Computed values

[hybrid DFT (HSE06)] N vacancy in the near-interface region of a SiO2/Si3N4 heterostructure, site in the amorphous Si3N4 film, 5.0 Å off interface 2, CN = 3 (Si) (remark: one site in one model; the glass itself may hold the carrier; not converged with the cell's size; this method missed its lab check): thermodynamic charge-state transition energy (-1/-2) measured from the valence band top of amorphous Si3N4 = 4.23 eV, EC − Et (-1/-2, a-Si3N4) = 0.22 eV, thermodynamic charge-state transition energy (-1/-2) measured from the valence band top of amorphous SiO2 = 6.56 eV, EC − Et (-1/-2, a-SiO2) = 0.91 eV